Simulation summary

| compound | system | functional | remark | result |
|---|---|---|---|---|
| OH-terminated amorphous InGaZnO4 (6.9 OH nm⁻²) | reaction O-SiMe2(NMe2)* + H2O → O-SiMe2(OH)* + HNMe2 (co-reactant's ligand exchange; following O-H* + SiMe2(NMe2)2 → O-SiMe2(NMe2)* + HNMe2; the grafted Si is bonded to one O of the surface), lateral cell size 1.16 nm² | transition-state theory on HSE06-D3(BJ)//r2SCAN+rVV10 | r2SCAN+rVV10 missed its lab check on barriers; a higher saddle may lie on the way; one patch of a glass that a learned potential made | log10 reaction rate (s⁻¹ per free site, from the gas, 1 Torr, 100 °C) -4.1; log10 reaction rate (s⁻¹ per free site, from the gas, 1 Torr, 200 °C) -2.9; log10 reaction rate (s⁻¹ per free site, from the gas, 1 Torr, 300 °C) -2.2; log10 reaction rate (s⁻¹ per free site, from the gas, 1 Torr, 400 °C) -1.6; log10 of k in s⁻¹ for the step from an intermediate over the barrier at 100 °C -1.0; log10 of k in s⁻¹ for the step from an intermediate over the barrier at 200 °C 1.8 |
| amorphous SiO2 (1.4 free OH per nm²) | ligand transfer O* + GeF4 → O-GeF3* + F*, which hands F to a top Si atom (originally bonded to 4 O), A = 1.45 nm² per surface cell | transition-state theory on HSE06-D3(BJ)//r2SCAN+rVV10 | not checked against measurements; a higher saddle may lie on the way; one patch of a glass that a learned potential made; the saddle covers only a later part of the step; the site is in a strained three-membered ring; the surface is metastable, as it has a lower form | log10 of the rate per empty site in s⁻¹ for gas-phase reactant at 1 Torr crossing the barrier at 150 °C -0.8; log10 of the rate per empty site in s⁻¹ for gas-phase reactant at 1 Torr crossing the barrier at 250 °C -0.5; log10 of the rate per empty site in s⁻¹ for gas-phase reactant at 1 Torr crossing the barrier at 350 °C -0.3; log10 k (k in s⁻¹) at 150 °C, starting from the adsorbed state 5.8; log10 k (k in s⁻¹) at 250 °C, starting from the adsorbed state 7.0; log10 k (k in s⁻¹) at 350 °C, starting from the adsorbed state 7.9 |